According to DFT (r2SCAN), Ca2BiBr in R-3m has an ion-clamped dielectric constant of 6.58.
According to DFT (r2SCAN), Na2SnF6 in P42/mnm has an ion-clamped dielectric constant of 1.91.